Ba1 La1 O6 Sr1 W1 (P-1, triclinic) by r2SCAN+U -> high-frequency edge of the phonon DOS 768 cm⁻¹, centroid of the phonon DOS 269 cm⁻¹, T<sub>D</sub> derived from the average phonon frequency 515 K, largest frequency gap in the phonon band structure 68 cm⁻¹, ZPVE 50.0 meV atom⁻¹, specific isochoric heat capacity c<sub>v</sub> at T = 298 K 0.327 J/(g K)
double perovskite Ba<sub>2</sub>ScNbO<sub>6</sub> by DFT-r2SCAN -> high-frequency edge of the phonon DOS 794 cm⁻¹, centroid of the phonon DOS 300 cm⁻¹, T<sub>D</sub> derived from the average phonon frequency 575 K, largest frequency gap in the phonon band structure 175 cm⁻¹, ZPVE 55.7 meV atom⁻¹, specific isochoric heat capacity c<sub>v</sub> at T = 298 K 0.402 J/(g K)
Rb1 Te2 Y1 (P6<sub>3</sub>/mmc, hexagonal) by r2SCAN+rVV10 -> high-frequency edge of the phonon DOS 195 cm⁻¹, centroid of the phonon DOS 98 cm⁻¹, T<sub>D</sub> derived from the average phonon frequency 189 K, largest frequency gap in the phonon band structure 0 cm⁻¹, ZPVE 18.3 meV atom⁻¹, specific isochoric heat capacity c<sub>v</sub> at T = 298 K 0.227 J/(g K)
Mn3 O7 Zn1 (R-3, rhombohedral) by r2SCAN+U -> high-frequency edge of the phonon DOS 729 cm⁻¹, ω<sub>LO</sub>,max at Γ 713 cm⁻¹, centroid of the phonon DOS 426 cm⁻¹, T<sub>D</sub> derived from the average phonon frequency 817 K, largest frequency gap in the phonon band structure 0 cm⁻¹, ZPVE 79.2 meV atom⁻¹
B1 Cu1 O2 (I-42d, tetragonal) by DFT-r2SCAN -> high-frequency edge of the phonon DOS 1062 cm⁻¹, ω<sub>LO</sub>,max at Γ 1062 cm⁻¹, centroid of the phonon DOS 497 cm⁻¹, T<sub>D</sub> derived from the average phonon frequency 954 K, largest frequency gap in the phonon band structure 0 cm⁻¹, ZPVE 92.5 meV atom⁻¹
Na3Co(CO3)2Cl (Fd-3) by r2SCAN+U -> high-frequency edge of the phonon DOS 1546 cm⁻¹, centroid of the phonon DOS 457 cm⁻¹, T<sub>D</sub> derived from the average phonon frequency 877 K, largest frequency gap in the phonon band structure 348 cm⁻¹, ZPVE 85.1 meV atom⁻¹, specific isochoric heat capacity c<sub>v</sub> at T = 298 K 0.808 J/(g K)
Bi1 Cu2 O6 P1 (Pnma, orthorhombic) by DFT-r2SCAN -> high-frequency edge of the phonon DOS 1136 cm⁻¹, centroid of the phonon DOS 395 cm⁻¹, T<sub>D</sub> derived from the average phonon frequency 758 K, largest frequency gap in the phonon band structure 269 cm⁻¹, ZPVE 73.5 meV atom⁻¹, specific isochoric heat capacity c<sub>v</sub> at T = 298 K 0.394 J/(g K)
Ba2LaTaO6 (C2/m) by DFT-r2SCAN -> high-frequency edge of the phonon DOS 785 cm⁻¹
Na<sub>2</sub>Mg(SeO<sub>4</sub>)<sub>2</sub>·2H<sub>2</sub>O (P-1, triclinic) by DFT-r2SCAN -> high-frequency edge of the phonon DOS 3489 cm⁻¹, ω<sub>LO</sub>,max at Γ 3489 cm⁻¹, centroid of the phonon DOS 659 cm⁻¹, T<sub>D</sub> derived from the average phonon frequency 1265 K, largest frequency gap in the phonon band structure 1552 cm⁻¹, ZPVE 122.6 meV atom⁻¹
Nd<sub>2</sub>(C<sub>3</sub>H<sub>2</sub>O<sub>6</sub>)<sub>3</sub>·6H<sub>2</sub>O (R32, rhombohedral) by r2SCAN+rVV10 -> high-frequency edge of the phonon DOS 3609 cm⁻¹, ω<sub>LO</sub>,max at Γ 3609 cm⁻¹, centroid of the phonon DOS 955 cm⁻¹, T<sub>D</sub> derived from the average phonon frequency 1832 K, largest frequency gap in the phonon band structure 1224 cm⁻¹, ZPVE 177.6 meV atom⁻¹
H4 Mn1 N2 O4 S1 (Pccn, orthorhombic) by DFT-r2SCAN -> high-frequency edge of the phonon DOS 3504 cm⁻¹, ω<sub>LO</sub>,max at Γ 3504 cm⁻¹, centroid of the phonon DOS 941 cm⁻¹, T<sub>D</sub> derived from the average phonon frequency 1805 K, largest frequency gap in the phonon band structure 1724 cm⁻¹, ZPVE 175.0 meV atom⁻¹
CsNa3Li12Ge4O16 (I4/m) by DFT-r2SCAN -> high-frequency edge of the phonon DOS 831 cm⁻¹, ω<sub>LO</sub>,max at Γ 831 cm⁻¹, centroid of the phonon DOS 373 cm⁻¹, T<sub>D</sub> derived from the average phonon frequency 716 K, largest frequency gap in the phonon band structure 112 cm⁻¹, ZPVE 69.5 meV atom⁻¹